First-principles data

We ran PBE0 on Hg4MgSe3STe (C2221, #20) (remark: doubtful: it includes the strain energy of another functional's geometry) and found that its mixing enthalpy with respect to I-4m2 MgHg4S4Te and I-4m2 MgHg4Se4Te is -9.080 meV/atom.

We ran HSE on MgHg4Se2S2Te (C2) (remark: doubtful: it includes the strain energy of another functional's geometry) and found that its mixing enthalpy with respect to I-4m2 MgHg4S4Te and I-4m2 MgHg4Se4Te is -7.672 meV/atom.